First-principles data

We ran LDA on a neutral Cl monovacancy (VCl) (site 2 of 3) in Cl₂Sn in C2/m (27-atom supercell, Cl-rich conditions) (remark: doubtful: it includes the strain energy of another functional's geometry) and found that its formation energy is 3.16 eV.